DFT results

Q: What does r2SCAN+rVV10 give for C2/m NbAs2(20-1) on Pnma Cr3C2(001)?
A: The ideal work of separation is 3.43 J/m², the shortest interatomic distance across the interface is 2.32 angstrom and the contact potential difference Φ(film) − Φ(substrate) is 0.441 eV.